First-principles data

According to r2SCAN, vanadium carbide (V3C) (Cmcm, orthorhombic) has a heat of formation of -0.4 eV/atom.